Formula & Space group & Method & Mixing energy relative to RbTaO$_{3}$ and KTaO$_{3}$ in the C2/m structure [meV per atom] \\
\hline
K$_{3}$RbTa$_{4}$O$_{12}$ (potassium rubidium tantalum oxide) & C2, no. 5 & PBEsol & -0.424 \\
KRb3Ta4O12 & Cm & PBEsol & -0.307 \\